DFT results

Calculations on ZnGa₂SnN₄ [#31] with r²SCAN yield a volume per atom of 12.4 Å³/atom.
With r²SCAN, we obtain for HfZrRuTe [#129] a magnetic moment of 0.16 μ_B/atom.